[GGA-PBEsol] monoclinic PdNi (001) surface (C2/m), 13.0 Å film: N(E) within ~0.2 eV of E_F = 1.569 states/eV per atom, spin polarization near the Fermi level = -75.58 %, maximum spin magnetic moment on a single atom = 0.829 μB